Q: What does r²SCAN give for rhombohedral In4BNP4 (R3m) (in the unit cell of Ga4BNP4)?
A: The average distance from each atom to its closest neighbor is 2.124 Å and the mean radius of the first coordination shell around the indium site is 2.255 Å.

Task: estimate the r²SCAN result for tetragonal V4W3 intermetallic (I4/mmm) (+1.2% [110]/[001] shear strain).
Answer: average distance from each atom to its closest neighbor 2.627 Å, minimum first-shell distance around W 2.615 Å and maximum first-shell bond length around tungsten 3.134 Å

Task: estimate the HSE06 result for Sr2AlNbO6 (P4/mmm) (+2% uniaxial strain along [001], other dimensions held).
Answer: average distance from each atom to its closest neighbor 2.090 Å, minimum first-shell distance around Nb 1.960 Å and maximum first-shell bond length around niobium 1.964 Å

Q: What does r²SCAN give for orthorhombic ZrNb2Ti3Ge2Si (Amm2) ((010) plane strained biaxially by +2.4%, remaining dimensions unchanged)?
A: The average distance from each atom to its closest neighbor is 2.650 Å, the minimum first-shell distance around Ge is 2.627 Å and the maximum first-shell bond length around germanium is 2.843 Å.

Q: What does r²SCAN give for orthorhombic Nb15V intermetallic (Cmmm) (+6.75% [001]/[100] shear strain)?
A: The average distance from each atom to its closest neighbor is 2.743 Å, the minimum first-shell distance around V is 2.703 Å and the maximum first-shell bond length around vanadium is 2.885 Å.

Task: estimate the r2SCAN+D3(BJ) result for SnPt3S8 (P-3m1) (on the lattice of SnPt3Se8).
Answer: average distance from each atom to its closest neighbor 2.481 Å and ⟨d⟩ from the S site to its 3 NNs 2.482 Å

Q: What does HSE06 give for monoclinic barium strontium magnesium germanide Ba4Sr3MgGe4 (Pm) ((001) plane strained biaxially by +2.25%, remaining dimensions unchanged)?
A: The average distance from each atom to its closest neighbor is 3.259 Å, the minimum first-shell distance around Ge is 2.934 Å and the maximum first-shell bond length around germanium is 3.897 Å.

Q: What does r2SCAN+rVV10 give for monoclinic Sn3SSe5 (Cm) (in the unit cell of Pt3SSe5)?
A: The average distance from each atom to its closest neighbor is 2.603 Å and the ⟨d⟩ from the Sn site to its 6 NNs is 2.626 Å.

Q: What does PBEsol give for rhombohedral Fe2Ir2Pd3 intermetallic (R3m) (in the unit cell of Fe2Co2Pd3)?
A: The average distance from each atom to its closest neighbor is 2.517 Å and the ⟨d⟩ from the Ir site to its 12 NNs is 2.628 Å.

Task: estimate the PBEsol result for triclinic LiGaCl3Br (P1) (remark: doubtful).
Answer: average distance from each atom to its closest neighbor 2.244 Å, lattice constant a 5.843 Å, b-axis length 5.881 Å and unit cell dimension c 6.390 Å

Q: What does HSE06 give for CsBaHgBi (F-43m) (on the lattice of RbBaHgBi)?
A: The average distance from each atom to its closest neighbor is 3.719 Å and the ⟨d⟩ from the Cs site to its 8 NNs is 3.719 Å.

Q: What does r²SCAN give for tetragonal strontium gold antimonide Sr4Au3Sb (I4/mmm) ((001) plane strained biaxially by +2%, remaining dimensions unchanged)?
A: The average distance from each atom to its closest neighbor is 3.351 Å, the minimum first-shell distance around Sb is 3.427 Å and the maximum first-shell bond length around antimony is 3.427 Å.

Q: What does r²SCAN give for rhombohedral Ti2Co3Mg2 intermetallic (R3m) (in the unit cell of Ti2Co3Al2)?
A: The average distance from each atom to its closest neighbor is 2.504 Å and the ⟨d⟩ from the Mg site to its 12 NNs is 2.725 Å.

Q: What does r²SCAN give for orthorhombic hafnium titanium nitride HfTiN2 (Pmmn) (in the unit cell of HfZrN2)?
A: The average distance from each atom to its closest neighbor is 2.227 Å and the ⟨d⟩ from the Ti site to its 6 NNs is 2.285 Å.

Task: estimate the r²SCAN result for Y2Ru2O7 (Fd-3m) (-3% biaxial strain in the (001) plane, other dimensions held).
Answer: average distance from each atom to its closest neighbor 2.020 Å, minimum first-shell distance around O 1.967 Å and maximum first-shell bond length around oxygen 2.157 Å

Q: What does r²SCAN give for tetragonal calcium silver bismuth antimonide Ca2Ag8BiSb (P-4m2) (+2.25% [100]/[001] shear strain)?
A: The average distance from each atom to its closest neighbor is 2.953 Å, the minimum first-shell distance around Bi is 3.290 Å and the maximum first-shell bond length around bismuth is 3.516 Å.

Task: estimate the r²SCAN result for Tl2HgSnS4 (C2) (on the lattice of Cs2HgSnS4).
Answer: average distance from each atom to its closest neighbor 2.637 Å and mean radius of the first coordination shell around the thallium site 3.627 Å

Q: What does r²SCAN give for orthorhombic RhSn2 intermetallic (Pnma) (+1.8% [001]/[100] shear strain)?
A: The average distance from each atom to its closest neighbor is 2.736 Å, the minimum first-shell distance around Sn is 2.719 Å and the maximum first-shell bond length around tin is 3.595 Å.

Task: estimate the HSE06 result for rhombohedral magnesium mercury sulfide MgHg3S4 (R3m) ((0001) plane strained biaxially by +2.4%, remaining dimensions unchanged).
Answer: average distance from each atom to its closest neighbor 2.561 Å, minimum first-shell distance around Mg 2.478 Å and maximum first-shell bond length around magnesium 2.545 Å

Task: estimate the HSE06 result for 2H-CuAlO2 (P63/mmc) (+6.75% shear strain between [1-100] and [0001]).
Answer: average distance from each atom to its closest neighbor 1.878 Å, minimum first-shell distance around Cu 1.870 Å and maximum first-shell bond length around copper 1.870 Å

Task: estimate the r²SCAN result for Al3NP2 (P3m1) (on the lattice of Ga3NP2).
Answer: average distance from each atom to its closest neighbor 2.141 Å

Task: estimate the PBEsol result for BaCrS2 (P4/nmm) (spins up-down-up-down).
Answer: average distance from each atom to its closest neighbor 2.539 Å

Q: What does HSE06 give for Lu3Cu3SeS5 (P31m) (+3% shear strain between [1-100] and [11-20])?
A: The average distance from each atom to its closest neighbor is 2.410 Å, the minimum first-shell distance around S is 2.300 Å and the maximum first-shell bond length around sulfur is 2.370 Å.

Q: What does PBEsol give for Mn2RuSn (F-43m) (spins up-down-up-down)?
A: The average distance from each atom to its closest neighbor is 2.670 Å.

Task: estimate the HSE06+D3 result for triclinic C4H6Cl10Ge4 (P-1) (in the unit cell of C4H6Cl10Si4).
Answer: average distance from each atom to its closest neighbor 1.667 Å and ⟨d⟩ from the Ge site to its 4 NNs 2.062 Å

Q: What does r²SCAN give for trigonal Pt9LiAg2 intermetallic (P-3m1) ((0001) plane strained biaxially by +1.6%, remaining dimensions unchanged)?
A: The average distance from each atom to its closest neighbor is 2.769 Å, the minimum first-shell distance around Pt is 2.753 Å and the maximum first-shell bond length around platinum is 2.866 Å.

Q: What does PBEsol give for tetragonal MgFeSn intermetallic (P4/nmm) (up-up-down-down spin configuration)?
A: The average distance from each atom to its closest neighbor is 2.724 Å.

Task: estimate the r²SCAN result for orthorhombic AuGa2 intermetallic (Pbca) (in the unit cell of AuSn2).
Answer: average distance from each atom to its closest neighbor 2.702 Å and ⟨d⟩ from the Ga site to its 4 NNs 2.815 Å

Q: What does PBEsol give for rhombohedral Sn7S6Se (R-3) ((11-20) plane strained biaxially by +2.25%, remaining dimensions unchanged)?
A: The average distance from each atom to its closest neighbor is 2.878 Å, the minimum first-shell distance around S is 2.852 Å and the maximum first-shell bond length around sulfur is 2.992 Å.

Task: estimate the PBEsol result for ReW3O12 (Im-3m) (on the lattice of U3ReO12).
Answer: average distance from each atom to its closest neighbor 2.012 Å and ⟨d⟩ from the W site to its 6 NNs 2.037 Å

Task: estimate the r²SCAN result for monoclinic Ag2Te2S (C2/m) ([010] axis strained by +3%, remaining dimensions unchanged).
Answer: average distance from each atom to its closest neighbor 2.582 Å, minimum first-shell distance around S 2.429 Å and maximum first-shell bond length around sulfur 2.747 Å

Task: estimate the HSE06 result for triclinic silver molybdenum oxide Ag2Mo2O7 (P-1) ((100) plane strained biaxially by +2%, remaining dimensions unchanged).
Answer: average distance from each atom to its closest neighbor 1.868 Å, minimum first-shell distance around O 1.699 Å and maximum first-shell bond length around oxygen 2.057 Å